| formula | space group | system | theory | remark | distance from the Cl atom to its nearest neighbour, F (charge +3) [Å] | distance from the Cl atom to its nearest neighbour, Al (charge -1) [Å] |
|---|---|---|---|---|---|---|
| alpha-aluminium trifluoride | R-3c | Cl$_{\mathrm{i}}$ | HSE06 | the guest may have taken a host atom's site | 1.58 | 2.16 |